galena (PbS), lithium substitutional on lead (Li(Pb))
functional: DD-RSH-CAM
distance from the Li atom to its nearest neighbour, S (charge -1): 2.56 Å
displacement of the Li atom from the lattice site (charge -1): 0.50 Å